Computed values

Compound, Case, Functional, Remark, log10 k_forward (s⁻¹) at 125 °C, log10 k_forward (s⁻¹) at 400 °C, Decimal log of the backward reaction rate in 1/s at 125 °C, Decimal log of the backward reaction rate in 1/s at 400 °C
a Si dangling bond (backed by two Ge and one O) near the interface of HfO2/SiO2 on Si0.75Ge0.25(001) strained to Si, "0.4 Å into the Si0.75Ge0.25 from interface 4, the lower (001) face of Si0.75Ge0.25 against SiO2, total charge 0, reaction: Si-F → bare Si + F in a nearby bond", RPBE + transition-state theory with a kT/h prefactor, one path at one site in one model; the bonds that change differ from those named; not checked against measurements, -16.8, -4.4, 8.0, 10.2